Computed values

| crystal | case | method | remark | result |
|---|---|---|---|---|
| amorphous SiO2 on amorphous InGaZnO4 | O atom (bonded to 1 H at 0.97 Å, 1 Si at 1.65 Å and 1 In at 2.30 Å; bonded to the added H; 1.0 Å into the amorphous SiO2 from the interface) at interstitial H (charge +1; 1.8 Å into the amorphous SiO2 from the interface) in a stack | HSE06 ΔSCF | atoms' shifts narrowly missed their lab check; one small model of the interface; includes a wider rearrangement of the stack | O 1s core-level shift relative to the same atom in the defect-free structure 3.15 eV |
| HfO2 on In-terminated InP(001) | O atom (bonded to 3 Hf at 2.04 to 2.09 Å; 5.0 Å into the amorphous HfO2 from the interface) in a stack | r2SCAN ΔSCF on HSE06 geometries | atoms' shifts narrowly missed their lab check; one small model of the interface | O 1s binding energy shift relative to the average inside the amorphous HfO2 -0.05 eV |
| low-density non-crystalline InGaZnO4 (mass density 4.75 g/cm³) | O atom (neighbours Zn at 1.92 Å (which has 4 O), In at 2.04 Å (4 O), In at 2.11 Å (5 O); 3.0 Å from the defect) at an O vacancy (charge 0; the missing O was bonded to 2 In and 1 Ga; nearest metals Ga at 1.6 Å, In at 1.8 Å, In at 2.4 Å, Ga at 3.4 Å and In at 3.6 Å) | HSE06 ΔSCF on r2SCAN geometries | not checked against measurements; a learned potential made the glass | O 1s chemical shift in binding energy, referenced to the average of all O sites in the defect-free film -0.08 eV |
| amorphous 3:1:2 indium-gallium-zinc oxide | O atom (neighbours Ga at 1.85 Å (which has 3 O), Ga at 1.93 Å (4 O), Zn at 2.02 Å (4 O), Zn at 2.49 Å (5 O); 2.69 Å from the defect) at an O vacancy holding one H (charge +1; as H on metal; the missing O was bonded to 1 In, 1 Ga and 2 Zn; nearest metals Ga at 1.7 Å, In at 2.2 Å, Zn at 2.9 Å, Zn at 3.0 Å and Zn at 3.0 Å) | HSE06 ΔSCF on r2SCAN geometries | not checked against measurements; a learned potential made the glass; includes a lasting rearrangement of the glass; without the cell's charged background, about 0.2 eV higher per unit of positive charge | O 1s chemical shift in binding energy, referenced to the average of all O sites in the defect-free film 0.47 eV |